r2SCAN gives Mg6Cu16Si7-type Zr$_{6}$Ni$_{16}$Ge$_{7}$ a Zr 4d orbital occupancy per atom of 3.1, an occupied Zr 4d band center relative to the Fermi level of -2.48 eV, a Ni 3d orbital occupancy per atom of 8.9, an occupied Ni 3d band center relative to the Fermi level of -2.17 eV, a Ge 4s orbital occupancy per atom of 1.4 and an occupied Ge 4s band center relative to the Fermi level of -10.05 eV.
r2SCAN gives La$_{2}$MnNi$_{2}$ (Immm) a Ni 3d orbital occupancy per atom of 8.9 and an occupied Ni 3d band center relative to the Fermi level of -1.95 eV.
r2SCAN gives CaIr$_{2}$Si$_{2}$ (I4/mmm) an Ir 5d orbital occupancy per atom of 8.2, an occupied Ir 5d band center relative to the Fermi level of -3.62 eV, a Si 3p orbital occupancy per atom of 3.0 and an occupied Si 3p band center relative to the Fermi level of -4.34 eV.
r2SCAN+rVV10 gives MgSO4·5H2O (P-1) a H 1s orbital occupancy per atom of 0.4, a mean energy of the filled hydrogen 1s states measured from the valence band edge of -6.51 eV, a S 3p orbital occupancy per atom of 1.2, a mean energy of the filled sulfur 3p states measured from the valence band edge of -5.76 eV, an O 2p orbital occupancy per atom of 5.0 and a mean energy of the filled oxygen 2p states measured from the valence band edge of -3.00 eV.